Computed values

Ni15Fe4Mn in No. 123
functional: MEAM (force field)
single-crystal elastic constant C44: 105.7 GPa
Poisson's ratio ν_H in the Hill approximation: 0.290
isotropic aggregate V_P: 5.943 km s⁻¹
polycrystalline transverse sound velocity: 3.232 km s⁻¹
Debye temperature from elastic wave velocities: 479.2 K

Cu2AgSbSe4 in No. 121
functional: SevenNet-l3i5 (machine-learned potential)
single-crystal elastic constant C44: 16.15 GPa
Poisson's ratio ν_H in the Hill approximation: 0.383
isotropic aggregate V_P: 3.552 km s⁻¹
polycrystalline transverse sound velocity: 1.545 km s⁻¹
Debye temperature from elastic wave velocities: 177.8 K